DFT results

TiMnPt2 (P4/mmm); PET-OMat-S (machine-learned potential) (remark: without LO-TO splitting); highest phonon wavenumber at q = 0 (without LO–TO splitting) 238 1/cm
C38H40Cl6N6O2S2 (P-1), at 1 GPa; rVV10 (remark: without LO-TO splitting); highest phonon wavenumber at q = 0 (without LO–TO splitting) 3120 1/cm
Ga2CuAg2 (I4mm, #107); DFT (PBEsol) (remark: without LO-TO splitting); highest phonon wavenumber at q = 0 (without LO–TO splitting) 201 1/cm
Sn2Ni3Cu2 (C2/m, #12); PET-OMat-S (machine-learned potential) (remark: without LO-TO splitting); highest phonon wavenumber at q = 0 (without LO–TO splitting) 256 1/cm
Na2H4InO4F (P4/nmm, #129); SevenNet-l3i5+D3(BJ) (machine-learned potential) (remark: without LO-TO splitting); highest phonon wavenumber at q = 0 (without LO–TO splitting) 3384 1/cm
GaAgPd4 (Cmmm, #65); DFT (PBEsol) (remark: without LO-TO splitting); highest phonon wavenumber at q = 0 (without LO–TO splitting) 222 1/cm
CaTiNb2O8 (I-4m2); MACE-MPA-0 (machine-learned potential) (remark: without LO-TO splitting); highest phonon wavenumber at q = 0 (without LO–TO splitting) 897 1/cm
PbAuSb (F-43m, #216); PET-OMat-S (machine-learned potential) (remark: without LO-TO splitting); highest phonon wavenumber at q = 0 (without LO–TO splitting) 79 1/cm
Cd4Al2Sr3 (C2/m, #12); PET-OMat-S (machine-learned potential) (remark: without LO-TO splitting); highest phonon wavenumber at q = 0 (without LO–TO splitting) 227 1/cm
Ag3CoSr4 (R-3m, #166); DFT (PBEsol) (remark: not the ground state; without LO-TO splitting); highest phonon wavenumber at q = 0 (without LO–TO splitting) 131 1/cm
PbGaKS4 (I-4, #82); SevenNet-l3i5 (machine-learned potential) (remark: without LO-TO splitting); highest phonon wavenumber at q = 0 (without LO–TO splitting) 338 1/cm
Y4PAsSb2 (P2/m); PET-OMAD-S (machine-learned potential) (remark: without LO-TO splitting); highest phonon wavenumber at q = 0 (without LO–TO splitting) 256 1/cm
In4Ni (I4/mmm, #139); PET-OMat-S (machine-learned potential) (remark: without LO-TO splitting); highest phonon wavenumber at q = 0 (without LO–TO splitting) 145 1/cm
Zn4RbP3 (R-3m, #166); DFT (PBEsol) (remark: without LO-TO splitting); highest phonon wavenumber at q = 0 (without LO–TO splitting) 331 1/cm
TaCuSi (P63/mmc); SevenNet-0 (machine-learned potential) (remark: without LO-TO splitting); highest phonon wavenumber at q = 0 (without LO–TO splitting) 403 1/cm
Co2Cu2In3Sb3 (P3m1, #156); PET-OMat-S (machine-learned potential) (remark: without LO-TO splitting); highest phonon wavenumber at q = 0 (without LO–TO splitting) 207 1/cm
CoAg4Cu5 (P3m1); PET-OMat-S (machine-learned potential) (remark: without LO-TO splitting); highest phonon wavenumber at q = 0 (without LO–TO splitting) 244 1/cm
Mn3SnGe2 (P6/mmm); DFT (PBEsol) (remark: without LO-TO splitting); highest phonon wavenumber at q = 0 (without LO–TO splitting) 317 1/cm
SnSr2P2 (Immm, #71); PET-OMAD-S (machine-learned potential) (remark: without LO-TO splitting); highest phonon wavenumber at q = 0 (without LO–TO splitting) 339 1/cm
VTiHf2O8 (C2/m, #12); PET-OMat-S (machine-learned potential) (remark: without LO-TO splitting); highest phonon wavenumber at q = 0 (without LO–TO splitting) 769 1/cm
NaAgC2N2 (R-3m); DFT (PBEsol) (remark: without LO-TO splitting); highest phonon wavenumber at q = 0 (without LO–TO splitting) 2205 1/cm
Al2AgTe4 (P-42m, #111); hybrid DFT (HSE06) (remark: without LO-TO splitting); highest phonon wavenumber at q = 0 (without LO–TO splitting) 347 1/cm
ZrTaN2 (Pmma); hybrid DFT (HSE06) (remark: without LO-TO splitting); highest phonon wavenumber at q = 0 (without LO–TO splitting) 675 1/cm
C9H8BrNO (P-1, #2), external pressure of 8 GPa; r2SCAN+D3(BJ) (remark: without LO-TO splitting); highest phonon wavenumber at q = 0 (without LO–TO splitting) 3274 1/cm